## free-standing brookite TiO2 nanosheet with (010) faces and 6 cation layers, indexed on a 9.2 × 5.4 × 5.1 Å cell, with 5 H2O taken up on each face per 47 Å² cell
r²SCAN+rVV10 results
remark: not checked against measurements
surface stress component parallel to the 5.12 Å lattice vector (positive = tensile): -0.99 N/m
surface stress component perpendicular to the 5.12 Å axis (positive in tension): 0.76 N/m
magnitude of the shear component of the surface stress along the 5.12 Å axis: 0.19 N/m